Computed values

According to r2SCAN, a (1 1 0) slab of ordered LiMg0.25Cd0.5Zn0.25TeBr (Pmc2_1) has a specific surface energy of 0.22 J/m^2.

According to r2SCAN, CrZr2VN4 (Imma) has a shear modulus G of 160 GPa and an E-modulus of 392 GPa.

According to r2SCAN, a (0 0 1) slab of Ta2W2Co2PbSn (I4/mmm) has a specific surface energy of 0.12 J/m^2.

At the r2SCAN level, Mg2ScO2(BO3) (Pbam) shows a magnetic moment per atom of 0.00 μ_B/atom.

At the r2SCAN+U+rVV10 level, CuSi2O5 (P2_1/c) shows a magnetic moment per atom of 0.00 μ_B/atom.

At the HSE06 level, HfSnO4 (Cmmm) shows a magnetic moment per atom of 0.00 μ_B/atom.

At the r2SCAN+rVV10 level, the (010) surface of LiAgMg2Pd(PO4)2(SO4) (C2/c) shows an ionisation energy of 6.07 eV.

At the r2SCAN+rVV10 level, a (1 0 0) slab of NaPrTe2 (Fd-3m) (remark: 4f levels left out) shows a semi-local DFT electron affinity (EA) of 3.72 eV and an ionisation energy I at the semilocal level of 5.00 eV.

At the PBEsol level, a (1 0 0) slab of Zr7ReN8 (Fm-3m) shows a specific surface energy of 1.56 J/m^2.

According to r2SCAN+U, NiGeO2 (P1) has an average volume per atom of 12.6 Å^3/atom.

In experiments on AgGaTe2 (I-42d), the density is 6.05 g/cm³ (chalcopyrite, X-ray) and the cohesive energy is 2.81 eV per atom (heat of atomization). At the r2SCAN+rVV10 level, AgGaTe2 (I-42d) shows a mass density of 5.96 g/cm³, a decomposition energy (negative if stable) of -25 meV per atom and a cohesive energy of 3.10 eV per atom.

According to RPBE, the (001) surface of SrRuIn4 (Pmma) (slab: large) has a RPBE-calculated hydrogen adsorption energy ΔE_H* of -0.38 eV, a *CH3 adsorption energy ΔE from RPBE of 0.82 eV and a RPBE-calculated ΔE_ads(H) − ΔE_ads(CH3) of -1.20 eV.

At the r2SCAN+U level, Ni7FeO8 (I4/mmm) shows a B0 of 208 GPa.

At the r2SCAN+rVV10 level, NaYGaSbO6 (Pc) shows a magnetic moment per atom of 0.00 μ_B/atom.

According to r2SCAN, an interstitial hydrogen atom (H_i) in Nb6Ni8Sn9 (F-43m) has a H binding energy (one added atom) of -0.64 eV, a ΔV on adding one H atom of 2.9 Å^3 and a M_tot(host cell + one H atom) − M_tot(host cell) of 0.00 μB.

At the derived from HSE06, and from the study of doping limits (r2SCAN, against HSE06's band edges) level, CaIn2I4 (Pnma) shows a separation of the n-type and p-type Fermi-level pinning energies of 0.94 eV.